DFT results

| Formula | Space group | Method | Result |
|---|---|---|---|
| hafnium iron ruthenium silicide HfFeRuSi | No. 216 | DFT (r2SCAN) | Pugh's ductility index (B/G) 1.94; vl 5.98 km s⁻¹; vt 3.30 km s⁻¹; average sound velocity 3.68 km s⁻¹; ΘD 459 K; lower limit of lattice thermal conductivity 1.2 W/mK |
| manganese molybdenum nitride MnMoN2 | No. 194 | DFT (r2SCAN) | elastic constant C11 512 GPa; elastic constant C12 182 GPa; elastic constant C13 129 GPa; elastic constant C33 451 GPa; elastic constant C44 93.8 GPa |